DFT results

Pd-doped Ru(0001) (one substitutional dopant, site 2.1 Å below the surface) by rev-vdW-DF2 → vertical position of Pd above the clean surface's outermost atoms -2.07 angstrom, Pd displacement from the ideal lattice site 0.02 angstrom, shortest Pd–Ru distance 2.64 angstrom, net Bader charge of Pd -0.23 e, maximum displacement of the host atoms 0.05 angstrom